HISS predicts that an As dangling bond (backed by one As, one Ga and one In) with added F near the interface of Al2O3 on As-terminated In0.5Ga0.5As(001) (0.9 Å into the In0.5Ga0.5As from interface 1, the upper As-terminated (001) face of In0.5Ga0.5As against Al2O3) (remark: one site in one model; the site was built around H, so may be tight; a lower structure may be missing; the passivant doesn't stay bonded at the defect; the defect moves or rebonds away from this site; not checked against measurements) has a passivation reaction energy (negative if exothermic) exchanging atoms with F2 molecules (Fermi level at mid-gap of In0.5Ga0.5As) of -4.59 eV and a passivation reaction energy (negative if exothermic) from HF, releasing 1/2 H2 (Fermi level at mid-gap of In0.5Ga0.5As) of -1.55 eV. r2SCAN+rVV10 predicts that SiMe3(NMe2) adsorbed on Si0.5Ge0.5(100), with OH on each dimer's Si and H on its Ge, on alternate sides of the row (coverage 0.82 per nm², intact) (remark: not checked against measurements; one random arrangement of the alloy) has an adsorption energy (negative if bound) of -0.86 eV. DD-r2SCAN gives Au on Al's site in wurtzite AlN (P63mc) (in its lowest form at each charge) (remark: not checked against measurements) a lowest principal value of the elastic dipole (positive if it expands the crystal) (charge -2, Fermi level at the valence band top) of 5.1 eV, a middle principal value of the elastic dipole (positive if it expands the crystal) (charge -2, Fermi level at the valence band top) of 22.7 eV and a highest principal value of the elastic dipole (positive if it expands the crystal) (charge -2, Fermi level at the valence band top) of 22.7 eV. r2SCAN predicts that an In atom (bonded to 5 O; 3.73 Å from the defect) at an O vacancy holding two H (charge 0; as two H on metals; the missing O was bonded to 4 In; nearest metals In at 1.8 Å, In at 2.4 Å, In at 2.5 Å, In at 3.1 Å and In at 3.7 Å) in amorphous In2O3 (remark: not checked against measurements; a learned potential made the glass; with the core hole its sign may differ) has an initial-state In 1s binding-energy shift (relative to its element's mean in the defect-free film) of 0.01 eV and an initial-state In 1s binding-energy shift (relative to the same atom without the defect) of 0.05 eV.